When the N interstitial in ScAl3 in Pm-3m, no. 221 (under 1 bar each of NH3 and H2, if no compound forms) is calculated with r2SCAN meta-GGA (remark: not checked against measurements; beyond the dilute limit, so only a formal value), the log₁₀ solubility of N (N/host atomic ratio) at 100 °C is 1.1, the log₁₀ solubility of N (N/host atomic ratio) at 400 °C is 1.2 and the log₁₀ solubility of N (N/host atomic ratio) at 800 °C is 1.4.

When N bound to a monovacancy in Ru in P6_3/mmc, no. 194 (vacancies in equilibrium, under 1 bar of N2, if no compound forms) is calculated with r²SCAN+rVV10 on rescaled r²SCAN geometries (remark: not checked against measurements), the log₁₀ solubility of N (N/host atomic ratio) at 100 °C is -49.9, the log₁₀ solubility of N (N/host atomic ratio) at 400 °C is -29.5 and the log₁₀ solubility of N (N/host atomic ratio) at 800 °C is -19.9.